Simulation summary

* W (110), bare, reaction [CH2O]* + Mo(NtBu)2(NMe2)2 → NMe2* + [CH2O]Mo(NtBu)2(NMe2)* (Mo(NtBu)2(NMe2)2 = bis(tert-butylimido)bis(dimethylamido)molybdenum) at a full inhibitor layer of trimethoxy(propyl)silane (bound by Si(nPr)(OMe)3 → SiC5H13O2* + CH2O* + ½ H2; 2.0 per nm²), 10 Pa gas pressure, 1.48 nm² cell: transition-state theory on optB88-vdW//r2SCAN+rVV10 (remark: not checked against measurements; an unconfirmed saddle; the product can fall back, so it assumes a further step that takes 1 s; with estimated vibrations) log10 of the net rate per site in s⁻¹ at 150 °C, for this reaction in the absence of competing ones -29.3, log10 of the net rate per site in s⁻¹ at 250 °C, for this reaction in the absence of competing ones -27.5, log10 of the net rate per site in s⁻¹ at 350 °C, for this reaction in the absence of competing ones -26.2